Within DFT-HSE06, ordered Mg<sub>0.5</sub>Zn<sub>0.5</sub>S<sub>0.5</sub>Se<sub>0.5</sub> (P3m1, trigonal) is found to have a computed band gap of 2.76 eV.